Simulation summary

* GeTeF6 (#148), P = 15 GPa: mTASK harmonic average of the effective mass of holes over crystal directions 0.603 m_0
* KLaBr4 (P4/mmm): PET-MAD-S 1.6 (machine-learned potential) elastic modulus C44 7.41 GPa, Poisson's ratio (Voigt–Reuss–Hill average) 0.299, longitudinal wave velocity of the polycrystalline aggregate 3.262 km/s, transverse sound velocity v_t of the polycrystalline aggregate 1.747 km/s, Debye temperature from elastic wave velocities 178.8 K